single Cu adatom on Mo(110) with Ir in a quarter of its top layer by PBEsol (remark: the same calculation in r2SCAN+rVV10 missed its lab check on metal adatoms; the added element's arrangement is assumed) => Eb of the adatom relative to the free atom (negative = bound) -3.790 eV